Computed values

CsSmS2 (P63/mmc) / r²SCAN+rVV10 / effective mass of conduction electrons within the a–b plane: 0.49 m_e / effective mass of electrons along the crystallographic c axis: 0.58 m_e
La8Zn (I4/mmm, tetragonal) / r2SCAN / ε2 at 0.5 eV excluding the intraband (Drude) term: 125 / ε2 at 0.75 eV excluding the intraband (Drude) term: 90 / ε2 at 1 eV excluding the intraband (Drude) term: 60 / ε2 at 1.25 eV excluding the intraband (Drude) term: 48 / ε2 at 1.5 eV excluding the intraband (Drude) term: 36 / ε2 at 2 eV excluding the intraband (Drude) term: 22
Bi4CoAl7O18 (P2) / r²SCAN with spin–orbit coupling / spin splitting ΔEVB: 24 meV / α (VB spin splitting): 0.10 eV Å / spin splitting ΔCB: 8 meV / SOC-induced spin-splitting parameter α (conduction band): 0.14 eV Å
Sc6C2NSe3 (C2/m) / r2SCAN / wavelength of the dip in R(λ): 400 nm / R_min at the reflectivity dip: 30 %
Sr2AgGa (P4/mmm) / r2SCAN / real part ε1 of the complex permittivity for 633 nm light: -5.8 / optical dielectric constant (imaginary part, 633 nm): 12
KNaVSe3 (C2/c, monoclinic) / r²SCAN+rVV10 / n-type DOS effective mass: 3.9 m_e / conduction-band effective DOS at 300 K: 1.9e+20 per cm³ / splitting between the lowest CB and the next like-spin CB: 0.04 eV / energy distance to the bottom of the conduction band of opposite spin: 0.82 eV / valence-band hole effective mass: 1.1 m_e / valence-band density-of-states effective mass: 1.2 m_e
La2AgO4 (I4/mmm) / r2SCAN / Drude plasma frequency: 3.39 eV / root-mean-square Fermi velocity: 9.25 ×10⁵ m/s / λ × ρ0: 39.5 ×10⁻¹⁶ Ω m² / ωp,min: 0.05 eV / Drude plasma energy (maximum over directions): 4.15 eV / resistivity scaling figure of merit ρλ for the best axis: 26.3 ×10⁻¹⁶ Ω m²
Cs2(O2)F6 (P1, triclinic) / r2SCAN / n-type DOS effective mass: 7.7 m_e / conduction-band effective DOS at 300 K: 5.3e+20 per cm³ / spacing of the two lowest CBs: 0.12 eV / valence-band hole effective mass: 2.0 m_e / valence-band density-of-states effective mass: 9.9 m_e / valence band effective density of states Nv at 300 K: 7.8e+20 per cm³
La2Pt4Ga3P (P-4m2, tetragonal) / r2SCAN / reflectivity at 450 nm: 46 % / reflectivity at 550 nm: 45 % / reflectivity at 633 nm: 53 % / reflectivity at 650 nm: 56 %
Cu2SiSe3 (Imm2, orthorhombic) / r2SCAN / color coordinate L*: 62 / CIELAB a*: -3 / b* value: -1 / chroma C*: 3
NaICl6 (C2/c, monoclinic) / r²SCAN+rVV10 / computed lowest direct bandgap: 2.51 eV / bandgap calculated with spin–orbit coupling (SOC): 2.10 eV
zinc succinate (C2/c, monoclinic) / r2SCAN / electron effective mass m*: 4.40 m_e
Ni7As (Fm-3m) / r2SCAN / Vzz at the As nucleus: 0.00 ×10²¹ V/m²
Rb2AgF6 (C2/m, monoclinic) / HSE06 / computed band gap: 2.17 eV
MgZn2Br6 (C2/c, monoclinic) / r²SCAN+rVV10 / electron effective mass m*: 0.33 m_e
TlCo2CrCl8 (R-3, rhombohedral) / r²SCAN+U+rVV10 / n-type DOS effective mass: 4.4 m_e / conduction-band effective DOS at 300 K: 2.3e+20 per cm³ / splitting between the lowest CB and the next like-spin CB: 0.04 eV / energy distance to the bottom of the conduction band of opposite spin: 1.29 eV / valence-band hole effective mass: 6.9 m_e / valence-band density-of-states effective mass: 11 m_e